* Ba8N4BrClI2 [P2/m]: DFT-r2SCAN energy of mixing from Ba4N2BrI and Ba4N2ClI in the R-3m structure 1.702 meV/atom